Calculated properties

r2SCAN+rVV10 run on a free-standing (001) film of 5 cation layers cut from tetragonal (P42/nmc) HfO2, indexed on a 3.6 × 3.6 × 5.2 Å cell, bare (remark: not checked against measurements; it may have no barrier to the lower form; only metastable) finished: average bond length d_avg of surface O coordinated to 2 metal atoms = 2.02 angstrom, average Bader charge of 2-fold coordinated surface O = -1.26 e, average bond length d_avg of surface O coordinated to 4 metal atoms = 2.24 angstrom, average Bader charge of 4-fold coordinated surface O = -1.33 e
r2SCAN+rVV10 run on free-standing (111) slab of polar orthorhombic (Pca21) Hf0.5Zr0.5O2 with 5 cation layers, polar axis c, Hf and Zr in alternate planes, at -1.5% biaxial strain, with 1 × (OH⁻ added on the positive face and H⁺ added on the negative face) per 44 Å² cell (remark: not checked against measurements) finished: mean d(M–O_2c) at the P⁻ surface = 1.99 angstrom, average Bader charge of O bonded to 2 cations at the negative polar face = -1.27 e, mean d(M–O_3c) at the P⁻ surface = 2.13 angstrom, average Bader charge of O bonded to 3 cations at the negative polar face = -1.33 e, mean d(M–O_4c) at the P⁻ surface = 2.17 angstrom, average Bader charge of O bonded to 4 cations at the negative polar face = -1.33 e
r2SCAN+rVV10 run on free-standing (001) slab of polar orthorhombic (Pca21) ZrO2 with 8 cation layers, polar axis ∥ c, adsorbate-free, P+ and P− faces refer to the as-cut slab (remark: not checked against measurements; the film left that phase as it relaxed, and what it became depends on the search) finished: mean d(M–O_2c) at the P⁻ surface = 2.03 angstrom, average Bader charge of O bonded to 2 cations at the negative polar face = -1.27 e, mean d(M–O_3c) at the P⁻ surface = 2.11 angstrom, average Bader charge of O bonded to 3 cations at the negative polar face = -1.33 e
r2SCAN+rVV10 run on unsupported (100) slab of rutile TiO2 (space group P42/mnm) containing 5 cation layers, clean surface (remark: not checked against measurements) finished: average bond length d_avg of surface O coordinated to 2 metal atoms = 1.84 angstrom, average Bader charge of 2-fold coordinated surface O = -1.06 e, average bond length d_avg of surface O coordinated to 3 metal atoms = 1.99 angstrom, average Bader charge of 3-fold coordinated surface O = -1.20 e